Computed values

r2SCAN+rVV10 gives a film of Na(110) on Nb3B2(100) a work of separation of 1.41 J/m², a shortest distance across of 2.84 Å and a contact potential of -1.00 eV.
HSE06 + SOC gives the ZnxMg1−xSe (x = 0.75)/Ge1−xSnx (x = 0.125) heterojunction, pseudomorphic on Ge0.875Sn0.125(110) a hole barrier from the first layer into the second of -1.90 eV, a calculated first layer's gap of 2.47 eV and a calculated second layer's gap of 0.246 eV.
r2SCAN+rVV10 with HSE06 band edges predicts that the La2Si2O7(011)/Cu3NbSe4(110) interface has a valence offset (film less substrate) of -1.40 eV and a conduction offset (film less substrate) of 3.40 eV.
r2SCAN+rVV10 predicts that Im-3m V(110) on P4/nmm Ba2OTe(001), fit 2 has a shortest distance across of 2.79 Å and an interface dipole of 3.03 eV.
r2SCAN meta-GGA predicts that yttrium in copper at 900 K has a free energy of segregation to grain boundaries of -1.37 eV, a segregation energy at the deepest site of -1.65 eV and a volume added per dissolved atom of 16.6 Å³.
r2SCAN+rVV10 gives a film of cubic BN(110) on PdS(101) a work of separation of 1.02 J/m², a shortest distance across of 1.97 Å and an interface dipole of 0.509 eV.
r2SCAN+rVV10 gives a film of hexagonal C(0001) on Ba3In2O6(001) (remark: this method failed a lab check: work of separation) a work of separation of 0.391 J/m².
r2SCAN+rVV10 with HSE06 band edges predicts that the BaTiF6(10-10)/rhombohedral Ga2O3(01-12) interface, lattice match 2 has a valence offset (film less substrate) of -2.50 eV and a conduction offset (film less substrate) of -0.500 eV.
r2SCAN+rVV10 with HSE06 band edges gives the ferroelectric orthorhombic HfO2(100)/MnS(100) interface a valence offset (film less substrate) of -2.99 eV and a conduction offset (film less substrate) of 0.227 eV.
r2SCAN+rVV10 gives a film of FeAs2(101) on InP(100) a shortest distance across of 2.24 Å and an interface dipole of -0.770 eV.
HSE06 + SOC gives the Cd0.0625Mg0.9375Se0.6875Te0.3125/InAs heterojunction, pseudomorphic on InAs(110) (remark: this method failed a lab check: barrier for electrons) an electron barrier from the first layer into the second of -1.27 eV.
r2SCAN+rVV10 gives a film of SnSe(100) [Pnma] on KPrS2(10-14) a work of separation of 0.545 J/m², a shortest distance across of 2.92 Å and an interface dipole of 0.772 eV.